Relaxed structures from a DFT study of the Zn vacancy at the threading mixed (a+c) dislocation in ZnO (P63mc)

They can include metastable forms and reference structures, such as a clean host or a free molecule. Learned potentials proposed many of the starting structures, and made any amorphous part.

The defect in the dipole's cell (O336Zn335, charge -2), relaxed in r2SCAN:
671
Lattice="19.4025 -19.5811 2.2742 19.1206 19.5811 -3.3933 0 0 10.4225" pbc="T T T"
O 21.906 9.298 -1.951
O 17.106 12.096 -2.02
O 23.557 12.124 -1.98
O 15.607 14.978 -1.995
O 20.35 12.103 -1.927
O 18.891 14.914 -1.84
O 22.13 14.928 -1.819
Zn 28.396 7.466 -1.75
Zn 13.817 10.276 -1.663
O 17.645 17.721 -1.657
Zn 26.748 10.238 -1.597
O 20.859 17.718 -1.625
Zn 15.416 7.347 -1.508
Zn 15.462 13.072 -1.483
Zn 25.192 7.47 -1.412
Zn 17.027 10.208 -1.427
Zn 23.532 10.254 -1.376
Zn 25.188 13.054 -1.393
Zn 26.966 4.721 -1.35
Zn 18.708 7.415 -1.303
Zn 21.976 7.451 -1.27
Zn 20.29 10.227 -1.323
Zn 18.713 13.02 -1.309
Zn 21.963 13.041 -1.28
Zn 17.237 15.83 -1.216
Zn 35.664 0.936 -1.06
Zn 32.422 1.326 -1.118
Zn 28.893 2.098 -1.065
Zn 20.541 4.664 -1.095
Zn 23.779 4.678 -1.138
Zn 20.504 15.83 -1.14
Zn 25.763 1.92 -0.913
Zn 19.244 18.63 -0.934
Zn 19.368 1.907 -0.811
Zn 22.573 1.904 -0.826
Zn 34.341 3.861 -0.711
O 32.731 4.876 -0.736
Zn 27.69 -0.832 -0.591
Zn 21.344 -0.886 -0.48
Zn 24.543 -0.887 -0.521
O 8.442 1.939 -0.512
O 11.648 1.883 -0.52
O 7.199 4.702 -0.29
O 31.715 -4.443 -0.164
Zn 26.589 -3.658 -0.162
Zn 13.007 0.558 -0.199
O 10.539 4.619 -0.119
O 9.015 7.47 -0.082
Zn 29.876 -3.596 -0.026
Zn 3.616 0.922 0.01
Zn 6.828 0.936 0.011
Zn 10.018 0.88 0.008
O 29.844 4.787 0.045
O 10.688 10.307 0.055
Zn 28.376 -6.444 0.175
Zn 17.04 -3.74 0.157
Zn 5.551 3.736 0.233
O 12.299 7.376 0.174
O 28.269 7.544 0.215
Zn 8.814 3.716 0.309
O 13.869 10.289 0.333
O 13.951 4.4 0.363
Zn 7.343 6.54 0.432
O 26.668 10.301 0.371
Zn 31.622 -6.343 0.453
Zn 12.117 3.573 0.525
Zn 31.582 4.055 0.47
O 15.473 7.352 0.491
O 15.51 13.098 0.507
O 12.337 -4.736 0.64
O 33.834 -1.75 0.582
O 26.884 4.704 0.617
Zn 10.583 6.467 0.608
Zn 29.949 6.625 0.634
O 25.136 7.484 0.557
O 17.061 10.221 0.562
O 23.494 10.282 0.597
O 25.126 13.116 0.581
Zn 15.584 -6.587 0.678
O 18.729 7.401 0.684
O 21.965 7.444 0.708
O 20.29 10.239 0.657
O 18.727 13.048 0.675
O 21.939 13.079 0.698
O 10.741 -7.495 0.809
Zn 33.327 -3.651 0.822
O 17.256 4.549 0.787
O 23.762 4.647 0.838
Zn 12.226 9.278 0.796
Zn 28.345 9.379 0.834
O 17.268 15.875 0.774
O 20.494 15.878 0.844
O 35.71 1.007 0.926
O 32.517 1.34 0.867
O 28.955 1.987 0.902
O 20.547 4.622 0.891
Zn 13.822 6.325 0.943
Zn 14.045 -3.962 1.046
Zn 13.8 12.194 0.951
O 19.237 18.685 1.046
O 30.61 -0.603 1.095
O 25.784 1.858 1.066
Zn 26.803 6.587 1.103
Zn 15.402 9.262 1.073
Zn 25.139 9.344 1.145
O 7.592 -7.473 1.2
Zn 12.422 -6.608 1.223
O 9.294 -4.688 1.223
O 16.169 1.724 1.2
O 19.382 1.833 1.176
O 22.589 1.847 1.157
Zn 28.565 3.885 1.235
Zn 17.068 12.102 1.2
Zn 15.556 14.95 1.219
Zn 35.468 -0.911 1.329
Zn 17.085 6.473 1.262
Zn 23.607 6.537 1.337
Zn 18.665 9.296 1.256
Zn 21.922 9.322 1.285
Zn 20.338 12.102 1.303
Zn 23.57 12.127 1.259
Zn 10.824 -9.367 1.397
O 27.681 -0.905 1.365
Zn 15.587 3.631 1.369
O 34.439 3.922 1.361
Zn 20.365 6.524 1.385
Zn 18.865 14.889 1.384
Zn 22.114 14.907 1.413
O 6.196 -4.636 1.48
O 11.336 -1.949 1.53
O 21.355 -0.959 1.503
O 24.556 -0.956 1.46
Zn 32.5 -0.625 1.454
Zn 25.41 3.751 1.484
O 14.94 -1.35 1.576
O 18.137 -1.013 1.571
Zn 18.916 3.73 1.565
Zn 22.19 3.74 1.59
Zn 17.625 17.669 1.572
Zn 20.833 17.682 1.603
Zn 9.254 -6.582 1.713
O 4.953 -1.832 1.749
O 8.162 -1.822 1.666
Zn 30.685 1.483 1.708
Zn 34.149 2.019 1.657
Zn 10.944 -3.84 1.771
O 23.369 -3.753 1.788
O 26.646 -3.739 1.832
O 12.964 0.585 1.755
Zn 27.468 1.021 1.753
O 23.323 -14.886 1.939
O 20.147 -3.755 1.869
Zn 17.831 0.912 1.94
Zn 21.011 0.95 1.907
Zn 24.231 0.956 1.86
O 20.083 -14.896 1.987
O 21.905 -6.546 2.033
O 25.151 -6.533 2.01
O 29.987 -3.681 1.97
Zn 29.373 -1.727 2.037
O 3.646 0.963 1.993
O 6.859 0.985 1.991
O 10.037 0.952 1.981
O 16.891 -14.836 2.145
O 21.873 -12.118 2.09
O 25.128 -12.099 2.078
O 23.559 -9.325 2.096
O 26.826 -9.299 2.147
O 16.975 -3.867 2.117
Zn 7.818 -3.715 2.099
Zn 14.849 0.644 2.125
O 18.655 -12.096 2.231
O 20.327 -9.343 2.192
O 18.695 -6.581 2.223
O 28.424 -6.466 2.16
Zn 4.62 -3.722 2.231
Zn 22.985 -1.848 2.215
Zn 26.191 -1.824 2.21
O 5.585 3.78 2.219
Zn 19.79 -18.679 2.294
Zn 19.785 -1.853 2.283
O 31.412 3.625 2.289
O 8.859 3.778 2.3
Zn 16.6 -1.959 2.386
Zn 13.066 -1.475 2.355
Zn 9.826 -0.977 2.355
Zn 6.574 -0.921 2.43
O 7.371 6.574 2.415
Zn 21.71 -15.874 2.51
O 15.435 -12.053 2.543
O 17.108 -9.315 2.458
O 31.682 -6.354 2.454
Zn 21.785 -4.643 2.531
Zn 25.018 -4.617 2.501
Zn 3.341 -0.934 2.462
O 12.2 3.672 2.53
Zn 18.482 -15.894 2.584
O 15.488 -6.524 2.642
Zn 33.048 4.691 2.593
O 10.627 6.497 2.596
O 29.879 6.451 2.6
Zn 20.278 -13.085 2.729
Zn 23.505 -13.059 2.661
Zn 25.191 -10.233 2.731
Zn 23.543 -7.439 2.676
Zn 26.786 -7.394 2.724
Zn 18.642 -4.687 2.711
Zn 28.329 -4.51 2.651
Zn 11.723 1.737 2.698
Zn 2.028 1.857 2.698
Zn 5.25 1.883 2.694
Zn 8.473 1.871 2.718
Zn 21.966 -10.271 2.756
Zn 28.431 -10.227 2.838
Zn 20.349 -7.476 2.786
O 33.41 -3.593 2.825
O 12.271 9.27 2.792
O 28.277 9.291 2.8
Zn 17.083 -13.052 2.925
Zn 18.759 -10.271 2.931
O 13.908 -9.27 2.878
Zn 30.029 -7.356 2.915
O 13.843 -3.652 2.891
Zn 7.211 4.672 2.933
O 13.879 6.318 2.948
O 13.864 12.169 2.95
Zn 31.587 -4.41 3.017
O 12.273 -11.996 3.089
Zn 17.161 -7.465 3.076
Zn 10.519 4.576 3.09
O 26.727 6.508 3.071
Zn 8.991 7.469 3.136
O 15.448 9.234 3.069
O 25.094 9.307 3.115
O 12.327 -6.489 3.19
Zn 15.509 -4.643 3.199
O 28.45 3.715 3.174
O 18.684 9.273 3.24
O 17.107 12.094 3.191
O 23.558 12.123 3.232
O 15.609 14.97 3.219
Zn 15.57 -10.246 3.257
O 35.474 -0.865 3.302
O 17.12 6.43 3.252
O 23.561 6.483 3.312
O 21.909 9.298 3.261
Zn 10.648 10.325 3.273
O 20.351 12.102 3.284
Zn 13.949 -12.99 3.425
O 10.71 -9.25 3.362
O 32.458 -0.601 3.405
O 15.65 3.552 3.377
O 20.358 6.48 3.366
Zn 12.235 7.369 3.381
O 18.893 14.911 3.372
O 22.13 14.928 3.393
O 25.332 3.666 3.456
Zn 13.841 4.4 3.543
Zn 30.245 4.622 3.495
Zn 28.427 7.428 3.466
Zn 13.817 10.277 3.546
Zn 14.005 -7.452 3.551
O 18.921 3.664 3.557
O 22.15 3.672 3.572
Zn 26.758 10.226 3.611
O 17.66 17.714 3.556
O 20.863 17.718 3.586
Zn 12.398 -10.186 3.74
O 9.156 -6.487 3.68
O 10.802 -3.691 3.736
O 27.343 0.913 3.737
O 30.556 1.214 3.664
O 34.158 2.073 3.652
Zn 15.416 7.347 3.702
Zn 15.46 13.068 3.729
Zn 33.822 -1.855 3.815
O 24.146 0.874 3.841
Zn 25.201 7.469 3.805
Zn 17.027 10.206 3.784
Zn 23.536 10.252 3.836
Zn 25.191 13.05 3.818
Zn 12.508 -4.665 3.889
O 17.787 0.841 3.918
O 20.958 0.874 3.886
Zn 26.968 4.726 3.873
Zn 18.71 7.415 3.908
Zn 21.98 7.451 3.943
Zn 20.291 10.226 3.888
Zn 18.713 13.018 3.903
Zn 21.964 13.04 3.932
O 29.191 -1.87 3.962
Zn 17.225 4.604 3.995
Zn 17.235 15.827 3.992
Zn 10.835 -7.44 4.053
O 7.73 -3.629 4.071
O 14.771 0.592 4.086
Zn 35.674 0.913 4.137
Zn 20.543 4.666 4.118
Zn 23.785 4.679 4.078
Zn 20.504 15.83 4.07
O 4.572 -3.66 4.209
O 22.925 -1.918 4.193
O 26.115 -1.914 4.185
Zn 32.465 1.305 4.167
Zn 28.908 2.076 4.159
O 19.822 -18.632 4.279
O 19.729 -1.923 4.261
O 12.974 -1.324 4.321
O 9.736 -0.881 4.343
Zn 30.678 -0.663 4.295
Zn 25.769 1.926 4.303
Zn 19.25 18.631 4.281
Zn 7.637 -7.459 4.446
O 16.597 -2.085 4.363
O 3.307 -0.876 4.443
O 6.51 -0.847 4.412
Zn 16.158 1.86 4.41
Zn 19.369 1.909 4.401
Zn 22.574 1.909 4.386
O 21.742 -15.829 4.491
Zn 9.328 -4.712 4.47
O 21.731 -4.682 4.506
O 24.993 -4.66 4.484
O 32.935 4.88 4.536
O 18.53 -15.828 4.561
O 23.522 -13.021 4.64
O 28.372 -4.549 4.646
Zn 27.709 -0.815 4.642
Zn 34.549 3.761 4.589
O 20.286 -13.035 4.704
O 21.956 -10.246 4.731
O 25.205 -10.215 4.712
O 23.529 -7.445 4.654
O 26.812 -7.399 4.71
Zn 6.193 -4.657 4.72
O 18.552 -4.738 4.678
Zn 21.346 -0.882 4.732
Zn 24.537 -0.874 4.695
O 2.002 1.906 4.678
O 5.22 1.935 4.675
O 8.443 1.937 4.699
O 11.648 1.882 4.69
O 28.464 -10.22 4.827
O 20.301 -7.477 4.756
Zn 11.255 -2.069 4.771
Zn 14.906 -1.283 4.809
Zn 18.125 -0.903 4.794
O 17.082 -12.976 4.892
O 18.727 -10.238 4.9
O 30.088 -7.376 4.913
Zn 8.124 -1.873 4.895
O 7.203 4.699 4.92
Zn 18.218 -17.724 5.018
O 17.085 -7.482 5.042
O 31.728 -4.446 5.04
Zn 23.369 -3.678 5.009
Zn 26.64 -3.652 5.027
Zn 4.924 -1.869 4.978
Zn 13.008 0.556 5.011
Zn 20.162 -3.671 5.099
O 10.541 4.616 5.092
O 9.017 7.463 5.129
Zn 20.143 -14.932 5.22
Zn 23.355 -14.916 5.169
O 15.509 -10.221 5.222
Zn 25.151 -6.472 5.242
O 15.359 -4.754 5.151
Zn 3.619 0.919 5.221
Zn 6.829 0.933 5.222
Zn 10.019 0.878 5.219
Zn 16.986 -14.89 5.341
Zn 21.911 -12.122 5.325
Zn 25.136 -12.097 5.304
Zn 23.576 -9.295 5.327
Zn 21.926 -6.488 5.267
Zn 30.001 -3.389 5.286
O 10.69 10.292 5.27
O 13.881 -12.991 5.402
Zn 20.374 -9.319 5.433
Zn 26.817 -9.263 5.366
Zn 28.413 -6.385 5.362
Zn 17.045 -3.736 5.366
Zn 5.558 3.732 5.445
O 29.991 4.785 5.358
O 12.302 7.369 5.385
O 28.292 7.537 5.425
Zn 18.729 -12.117 5.478
O 13.902 -7.493 5.515
Zn 18.748 -6.527 5.466
Zn 8.817 3.713 5.52
O 13.876 10.275 5.542
O 13.953 4.397 5.575
Zn 7.344 6.536 5.643
O 26.67 10.299 5.577
O 12.312 -10.224 5.704
Zn 17.183 -9.332 5.696
Zn 31.621 -6.332 5.664
Zn 12.119 3.57 5.736
O 15.477 7.346 5.702
O 15.516 13.093 5.721
Zn 15.571 -12.1 5.785
O 33.875 -1.77 5.799
O 26.905 4.693 5.831
Zn 10.585 6.464 5.818
Zn 29.996 6.604 5.843
O 25.153 7.478 5.772
O 17.066 10.218 5.774
O 23.499 10.279 5.809
O 25.127 13.115 5.791
Zn 15.589 -6.577 5.89
O 12.338 -4.727 5.852
O 18.734 7.398 5.896
O 21.973 7.44 5.92
O 20.294 10.238 5.869
O 18.73 13.049 5.887
O 21.941 13.078 5.91
O 10.736 -7.485 6.017
Zn 33.32 -3.645 6.028
O 17.26 4.546 5.998
Zn 12.23 9.271 6.006
Zn 28.348 9.369 6.034
O 17.268 15.879 5.985
Zn 14.005 -9.352 6.132
O 30.785 -1.508 6.051
O 35.704 0.983 6.123
O 32.471 1.172 6.145
O 28.988 1.933 6.111
O 20.554 4.62 6.104
O 23.78 4.638 6.053
O 20.495 15.879 6.055
Zn 13.825 6.322 6.155
Zn 13.812 12.177 6.163
Zn 12.378 -12.091 6.293
Zn 14.046 -3.951 6.257
O 25.811 1.84 6.284
Zn 26.829 6.577 6.311
Zn 15.409 9.255 6.285
O 19.231 18.686 6.261
O 7.596 -7.481 6.412
Zn 12.418 -6.599 6.431
O 9.293 -4.685 6.433
O 16.172 1.723 6.411
O 19.386 1.832 6.387
O 22.599 1.844 6.369
Zn 28.64 3.882 6.366
Zn 25.146 9.339 6.356
Zn 17.074 12.098 6.411
Zn 15.56 14.947 6.424
Zn 35.475 -0.926 6.547
O 34.494 3.785 6.533
Zn 17.09 6.47 6.473
Zn 23.619 6.53 6.545
Zn 18.67 9.293 6.467
Zn 21.927 9.319 6.495
Zn 20.34 12.101 6.514
Zn 23.572 12.125 6.469
Zn 10.818 -9.349 6.623
O 27.782 -0.939 6.628
Zn 15.59 3.63 6.58
Zn 20.371 6.522 6.596
Zn 18.865 14.892 6.593
Zn 22.114 14.907 6.624
O 6.197 -4.64 6.691
O 11.335 -1.946 6.741
O 21.363 -0.958 6.715
O 24.574 -0.957 6.675
Zn 32.413 -0.74 6.693
Zn 25.44 3.74 6.698
Zn 32.655 4.585 6.685
O 14.94 -1.35 6.787
O 18.14 -1.011 6.783
Zn 18.922 3.73 6.777
Zn 22.201 3.739 6.8
Zn 17.614 17.677 6.78
Zn 20.83 17.684 6.814
Zn 9.249 -6.577 6.926
O 8.162 -1.821 6.877
Zn 30.778 1.903 6.914
Zn 34.111 1.921 6.909
O 18.193 -17.669 6.997
Zn 10.943 -3.837 6.983
O 23.365 -3.751 6.995
O 26.63 -3.759 7.025
O 4.955 -1.833 6.96
O 12.965 0.586 6.966
Zn 27.507 1.01 6.981
O 23.332 -14.889 7.148
O 20.148 -3.75 7.078
Zn 21.018 0.952 7.118
Zn 24.244 0.958 7.073
O 20.113 -14.893 7.194
O 21.905 -6.543 7.244
O 25.146 -6.539 7.223
Zn 17.834 0.914 7.152
O 3.643 0.964 7.204
O 6.858 0.985 7.202
O 10.037 0.953 7.192
O 16.969 -14.816 7.315
O 21.881 -12.117 7.299
O 25.128 -12.107 7.286
O 23.559 -9.328 7.305
O 28.407 -6.54 7.347
O 16.977 -3.864 7.327
O 29.951 -3.831 7.306
Zn 7.816 -3.714 7.31
Zn 14.85 0.645 7.336
O 18.675 -12.09 7.446
O 20.334 -9.338 7.403
O 26.819 -9.324 7.352
O 18.703 -6.572 7.433
Zn 4.621 -3.723 7.442
Zn 22.994 -1.846 7.426
Zn 26.21 -1.835 7.388
Zn 29.406 -1.842 7.37
O 5.582 3.78 7.431
Zn 19.796 -18.685 7.509
Zn 19.789 -1.849 7.494
O 8.859 3.778 7.512
Zn 16.602 -1.956 7.597
Zn 13.066 -1.472 7.567
Zn 9.825 -0.976 7.567
Zn 6.574 -0.921 7.642
O 31.408 3.575 7.614
O 7.368 6.572 7.627
Zn 21.727 -15.881 7.724
O 15.523 -11.987 7.744
O 17.124 -9.293 7.663
O 31.695 -6.392 7.667
Zn 21.784 -4.64 7.741
Zn 25.004 -4.621 7.711
Zn 3.344 -0.934 7.675
O 12.2 3.672 7.741
Zn 18.528 -15.894 7.803
Zn 28.257 -4.611 7.833
O 10.627 6.497 7.808
O 29.865 6.526 7.826
Zn 20.292 -13.084 7.945
Zn 23.508 -13.064 7.873
Zn 25.184 -10.245 7.941
Zn 23.537 -7.443 7.887
Zn 26.766 -7.428 7.932
O 15.493 -6.519 7.855
Zn 18.645 -4.679 7.924
Zn 11.723 1.737 7.909
Zn 2.023 1.856 7.91
Zn 5.249 1.882 7.905
Zn 8.472 1.871 7.93
Zn 21.967 -10.272 7.969
Zn 28.429 -10.234 8.048
Zn 20.351 -7.472 7.999
O 33.409 -3.604 8.042
O 12.272 9.27 8.004
O 28.261 9.314 8.002
Zn 18.764 -10.265 8.139
O 13.916 -9.269 8.098
Zn 30.029 -7.367 8.122
O 13.844 -3.649 8.104
Zn 7.209 4.67 8.144
Zn 17.111 -13.058 8.155
O 12.251 -11.946 8.25
Zn 31.6 -4.446 8.23
O 13.878 6.318 8.16
O 13.863 12.17 8.164
Zn 17.171 -7.448 8.291
O 28.41 3.699 8.322
Zn 10.519 4.576 8.302
O 26.719 6.508 8.282
Zn 8.989 7.464 8.347
O 15.447 9.235 8.281
O 25.09 9.31 8.326
O 12.327 -6.483 8.399
Zn 15.511 -4.637 8.41
Zn 13.958 -12.859 8.493
Zn 15.599 -10.202 8.502
O 35.454 -0.855 8.528
Zn 30.17 4.694 8.514
O 17.119 6.43 8.464
O 23.555 6.481 8.52
O 18.683 9.273 8.451
Zn 10.647 10.319 8.48
O 10.717 -9.239 8.585
O 32.387 -0.633 8.645
O 15.649 3.551 8.588
O 20.355 6.478 8.577
Zn 12.235 7.368 8.592
O 25.323 3.66 8.669
Zn 14.005 -7.443 8.757
O 30.508 1.211 8.798
O 18.919 3.662 8.767
O 22.145 3.667 8.782
Zn 13.84 4.4 8.754
O 9.155 -6.482 8.893
O 10.802 -3.689 8.949
O 34.15 2.072 8.881
Zn 12.4 -10.174 8.984
Zn 33.802 -1.854 9.006
O 27.34 0.899 8.954
Zn 12.509 -4.66 9.101
O 17.786 0.839 9.129
O 20.955 0.871 9.097
O 24.142 0.864 9.052
Zn 17.224 4.604 9.206
Zn 10.836 -7.427 9.269
O 7.728 -3.626 9.282
O 29.273 -1.935 9.33
O 14.77 0.592 9.297
O 4.572 -3.659 9.42
O 22.923 -1.923 9.404
O 26.114 -1.936 9.365
O 19.816 -18.63 9.493
O 19.726 -1.927 9.472
O 12.972 -1.322 9.532
O 16.594 -2.089 9.575
O 9.734 -0.879 9.554
O 6.509 -0.845 9.623
Zn 30.642 -0.592 9.58
Zn 16.157 1.859 9.621
O 21.734 -15.829 9.706
Zn 7.638 -7.462 9.656
Zn 9.326 -4.708 9.682
O 21.717 -4.688 9.716
O 24.964 -4.671 9.696
O 3.304 -0.874 9.655
O 18.511 -15.827 9.781
O 28.264 -4.633 9.835
O 20.275 -13.04 9.92
O 23.514 -13.025 9.852
O 21.947 -10.252 9.944
O 25.193 -10.226 9.923
O 23.515 -7.454 9.865
O 26.785 -7.43 9.921
Zn 6.192 -4.658 9.93
O 18.544 -4.747 9.891
O 1.999 1.908 9.89
O 5.219 1.937 9.886
O 28.46 -10.224 10.039
O 20.292 -7.485 9.969
Zn 11.253 -2.067 9.983
Zn 14.904 -1.284 10.021
Zn 18.123 -0.905 10.005
O 17.058 -13.015 10.122
O 18.717 -10.252 10.109
O 30.077 -7.375 10.128
Zn 8.122 -1.871 10.107
Zn 18.197 -17.727 10.219
Zn 23.348 -3.682 10.226
Zn 4.923 -1.868 10.19
O 17.077 -7.505 10.258
Zn 20.151 -3.675 10.313
Zn 20.127 -14.938 10.435
Zn 23.349 -14.92 10.382
O 15.357 -4.764 10.363
O 13.834 -13.048 10.474
Zn 21.901 -12.128 10.538
Zn 25.13 -12.106 10.518
O 15.503 -10.277 10.462
Zn 23.567 -9.302 10.54
Zn 21.916 -6.493 10.48
Zn 25.137 -6.483 10.451
Zn 16.941 -14.918 10.601
Zn 20.362 -9.328 10.643
Zn 26.805 -9.287 10.584
Zn 18.704 -12.132 10.684
O 13.899 -7.508 10.721
Zn 18.737 -6.538 10.679
O 12.32 -10.275 10.943
Zn 17.171 -9.359 10.915
Zn 15.492 -12.191 10.993
Zn 14.003 -9.367 11.337
Zn 12.452 -12.167 11.547
O 18.187 -17.672 12.201
